Formula  Space group  experiment  Method  Result
rhombohedral CoTiF6  No. 148  -  r2SCAN+U  theoretical density 3.51 g/cm^3; formation energy ΔEcp relative to the most competing phases -47 meV per atom
TlFeCrF6  I-4m2  -  r2SCAN+U  theoretical density 5.41 g/cm^3; formation energy ΔEcp relative to the most competing phases 42 meV per atom
tetragonal Rb2CoMnO4  No. 82  -  r2SCAN+U  theoretical density 4.53 g/cm^3; DOS at the Fermi level 0.05 per eV per atom
rhombohedral MnPd(CN)2  No. 166  -  DFT-r2SCAN  theoretical density 4.72 g/cm^3; formation energy ΔEcp relative to the most competing phases 339 meV per atom; cohesive energy 5.24 eV atom⁻¹; DOS at the Fermi level 0.17 per eV per atom
LiCu3Se3  I4/mmm  -  r2SCAN+rVV10  theoretical density 5.45 g/cm^3; cohesive energy 3.55 eV atom⁻¹; DOS at the Fermi level 0.531 per eV per atom
cubic CeNi4Cd  No. 216  -  DFT-r2SCAN  theoretical density 9.41 g/cm^3; formation energy ΔEcp relative to the most competing phases -18 meV per atom; cohesive energy 4.25 eV atom⁻¹; DOS at the Fermi level 0.36 per eV per atom
ThCr2Si2-type BaPd2As2  -  -  DFT-PBE  theoretical density 7.65 g/cm^3; cohesive energy 3.81 eV atom⁻¹; DOS at the Fermi level 0.44 per eV per atom
monoclinic La2CeO5  No. 15  -  DFT-r2SCAN  theoretical density 6.21 g/cm^3; formation energy ΔEcp relative to the most competing phases 29 meV per atom; cohesive energy 6.92 eV atom⁻¹
NaCr2F6  P-1  -  r2SCAN+U  theoretical density 3.11 g/cm^3; formation energy ΔEcp relative to the most competing phases 33 meV per atom
hexagonal NaPt2AlO6  No. 193  -  DFT-r2SCAN  theoretical density 6.56 g/cm^3; formation energy ΔEcp relative to the most competing phases 24 meV per atom; cohesive energy 4.79 eV atom⁻¹
orthorhombic KCu2MnO6  No. 63  -  r2SCAN+U  theoretical density 3.83 g/cm^3; formation energy ΔEcp relative to the most competing phases 72 meV per atom; DOS at the Fermi level 0.24 per eV per atom
CoNbTe2  Pmna  -  r2SCAN+rVV10  theoretical density 7.44 g/cm^3; cohesive energy 4.57 eV atom⁻¹; DOS at the Fermi level 0.52 per eV per atom
Mn2FeNbO6  R3  -  r2SCAN+U  theoretical density 5.27 g/cm^3; formation energy ΔEcp relative to the most competing phases 22 meV per atom
tetragonal BaAu2O4  No. 88  -  DFT-PBE  theoretical density 8.92 g/cm^3; cohesive energy 4.01 eV atom⁻¹
tetragonal TmNi4B4  No. 86  -  DFT-PBE  theoretical density 7.90 g/cm^3; formation energy ΔEcp relative to the most competing phases 69 meV per atom; DOS at the Fermi level 0.50 per eV per atom
cubic Cs2KMoCl6  No. 225  -  r2SCAN+U+rVV10  theoretical density 3.28 g/cm^3; formation energy ΔEcp relative to the most competing phases -14 meV per atom
LaThTe6  Amm2  -  vdW-DF3-opt2  theoretical density 7.46 g/cm^3; formation energy ΔEcp relative to the most competing phases -23 meV per atom; DOS at the Fermi level 0.24 per eV per atom
Fe2Cr2O9  R-3  -  r2SCAN+U  theoretical density 2.55 g/cm^3
orthorhombic Dy3O4I  No. 63  -  DFT-PBE  theoretical density 7.77 g/cm^3; formation energy ΔEcp relative to the most competing phases 18 meV per atom
monoclinic NiRuO3(OH)  No. 9  -  DFT-r2SCAN  theoretical density 5.95 g/cm^3; formation energy ΔEcp relative to the most competing phases -5 meV per atom; cohesive energy 4.65 eV atom⁻¹
tetragonal CsAg5TeS2  No. 123  -  r2SCAN+rVV10  theoretical density 6.98 g/cm^3; formation energy ΔEcp relative to the most competing phases -12 meV per atom; cohesive energy 3.19 eV atom⁻¹; DOS at the Fermi level 0.04 per eV per atom
tetragonal PbSO4  No. 88  PbSO4 (Pnma): density 6.3 g/cm³, cohesive energy 2390.4 kJ/mol (standard enthalpy of atomisation at 298 K)  DFT-PBE  theoretical density 6.05 g/cm^3; formation energy ΔEcp relative to the most competing phases 49 meV per atom; cohesive energy 4.48 eV atom⁻¹
huntite-type YSc3(BO3)4  -  -  DFT-r2SCAN  theoretical density 3.53 g/cm^3; formation energy ΔEcp relative to the most competing phases 18 meV per atom; cohesive energy 7.03 eV atom⁻¹
cubic MoSI  No. 216  -  r2SCAN+rVV10  theoretical density 6.05 g/cm^3; formation energy ΔEcp relative to the most competing phases -23 meV per atom; cohesive energy 4.25 eV atom⁻¹